DFT results

r2SCAN + spin-orbit coupling predicts that p-type transport in monoclinic Sn$_{2}$OF$_{5}$ [C2/m] has a (PF/τ)_max (300 K) of 19 ×10¹⁰ W/(m K² s), a (PF/τ)_max (600 K) of 27 ×10¹⁰ W/(m K² s) and a (PF/τ)_max (900 K) of 30 ×10¹⁰ W/(m K² s).

r2SCAN + spin-orbit coupling predicts that cubic MgTiIrGa [F$\bar{4}$3m] (remark: The undoped crystal's own electrons and holes change the coefficient by 10 μV/K or more up to 10¹⁸ per cm³ at 900 K, and the second set's often at heavier doping and lower temperature too. Those values hang on the gap, and on giving electrons and holes the same relaxation time. HSE06 gives these bands a gap of 1.49 eV) has an intrinsic Seebeck coefficient at 600 K with DOS scattering of 832 uV/K and an intrinsic Seebeck coefficient at 900 K with DOS scattering of 556 uV/K.

r2SCAN+U and HSE06 predicts that orthorhombic LiCe$_{2}$HO$_{3}$ [Immm] has a static relative permittivity of 34.4.

DFT (r2SCAN) predicts that cubic Ge$_{3}$P$_{4}$ [P$\bar{4}$3m] has a second-order elastic constant C$_{11}$ of 113 GPa, a second-order elastic constant C$_{12}$ of 39.8 GPa and a second-order elastic constant C$_{44}$ of 58.7 GPa.

r2SCAN+rVV10 gives TlSmS2 [R-3m] (at 300 K) a Λ$_{median}$ of heat-carrying phonons of 11 nm, a thermal-conductivity-weighted median phonon group velocity of 1.9 km/s and a κ-weighted median phonon relaxation time of 5.7 ps.

r2SCAN + spin-orbit coupling gives p-type transport in paracelsian (barium aluminosilicate) (remark: The holes are so heavy that they may hop rather than move in bands, which the calculation assumes) a 900 K Seebeck coefficient when doped to 1e+18 carriers per cubic centimeter of 859 uV/K, a 900 K Seebeck coefficient when doped to 1e+19 carriers per cubic centimeter of 661 uV/K, a 900 K Seebeck coefficient when doped to 1e+20 carriers per cubic centimeter of 463 uV/K and a 900 K Seebeck coefficient when doped to 1e+21 carriers per cubic centimeter of 263 uV/K.

r2SCAN+rVV10 gives NiPS3 [C2/m] a minimum P–S interatomic distance of 2.04 Å and a minimum Ni–S interatomic distance of 2.44 Å.

r2SCAN+rVV10 gives hexagonal Rb$_{3}$Ru$_{2}$Cl$_{9}$ [P6$_{3}$/mmc] (T = 300 K) a Λ$_{median}$ of heat-carrying phonons of 11 nm, a thermal-conductivity-weighted median phonon group velocity of 1.6 km/s and a κ-weighted median phonon relaxation time of 6.3 ps.